With r2SCAN on HSE06 geometries, we obtain for a fluorine-for-oxygen substitution paired with an aluminum-for-lanthanum substitution in hexagonal La2O3 (charge 0, spin 1/2, on the O site with 6 La at a mean 2.73 Å, about C1 symmetry, nucleus: La with 7 O at 2.33 to 2.74 Å, 6.68 Å from the atom with the most spin) (remark: the cell is far too small for this state; the isotropic part lacks core polarization) an isotropic ¹³⁹La hyperfine coupling a of 19.3 MHz and an axial ¹³⁹La hyperfine coupling b (A∥ = a + 2b) of -0.38 MHz.